Computed values

formula & symmetry & system & functional & remark & result \\
\hline
alpha-quartz SiO2 & P3221 & vacancy of Si, charge -3, spin 1/2, about C1 symmetry & PBEsol on HSE06 geometries & HSE06, which gave the structure, may spread the hole too far & total spin population on the O atoms 0.98 electrons; total spin population on the Si atoms 0.02 electrons \\
rutile (O2Ti) & - & Ti vacancy (VTi), charge state -3, total spin 1/2, approximate point group C1 & HSE06 & this charge is never the stable one & total spin population on the O atoms 1.07 electrons; total spin population on the Ti atoms -0.07 electrons \\